Simulation summary

We ran PBE on HfZrTiGeO8 (space group Pmmm) and found that its ω_max(Γ) of the simulation cell is 782.0 1/cm, its m_h* (harmonic average over directions) is 1.909 m0, its modulus of rigidity (Hill average) is 103.2 GPa, its Young's modulus (Voigt–Reuss–Hill average) is 265.1 GPa, its ν_VRH is 0.284 and its polycrystalline P-wave velocity is 7.439 km/s.

When In2SbAs (space group P-4m2) is calculated with CHGNet 0.3.0 (machine-learned potential), the ω_max(Γ) of the simulation cell is 135.9 1/cm and the E_mix (ref. InSb and InAs, both F-43m) is 2.123 meV atom⁻¹.

When AlGa3N4 (space group Pm-3m) is calculated with PBEsol, the ω_max(Γ) of the simulation cell is 605.0 1/cm and the E_mix (ref. AlN and GaN, both Fm-3m) is 25.55 meV atom⁻¹.

We ran PBEsol on rock salt rubidium chloride (space group Fm-3m) and found that its ω_max(Γ) of the simulation cell is 123.5 1/cm.

We ran PET-MAD-S 1.6 (machine-learned potential) on Zn2STe (space group P3m1) and found that its ω_max(Γ) of the simulation cell is 299.2 1/cm.

We ran PBE on BeZnO2 (space group Cm) and found that its ω_max(Γ) of the simulation cell is 749.9 1/cm and its E_mix (ref. BeO and ZnO, both P63mc) is 49.96 meV atom⁻¹.

When Al4P3Sb (space group Pmm2) is calculated with PBE, the ω_max(Γ) of the simulation cell is 420.1 1/cm.

When Li2TaNbO6 (space group R3) is calculated with SevenNet-0+D3(BJ) (machine-learned potential), the ω_max(Γ) of the simulation cell is 871.5 1/cm and the E_mix (ref. LiTaO3 and LiNbO3, both R3c) is 1.016 meV atom⁻¹.

We ran r2SCAN on NaYSe2 (space group R-3m) and found that its ω_max(Γ) of the simulation cell is 221.8 1/cm.

When Li4H8O4BrCl3 (space group Pm) is calculated with PBEsol, the ω_max(Γ) of the simulation cell is 3338 1/cm and the E_mix (ref. LiH2OCl and LiH2OBr, both Cmcm) is 2.063 meV atom⁻¹.

We ran PET-OMat-S (machine-learned potential) on Sc3AlInN5 (space group Imm2) and found that its ω_max(Γ) of the simulation cell is 661.9 1/cm and its E_mix (ref. Sc3In2N5 and Sc3Al2N5, both Immm) is 36.14 meV atom⁻¹.

When Li2CuAgS2 (space group P-4m2) is calculated with r2SCAN, the ω_max(Γ) of the simulation cell is 424.9 1/cm and the E_mix (ref. LiCuS and LiAgS, both P42/mmc) is 6.837 meV atom⁻¹.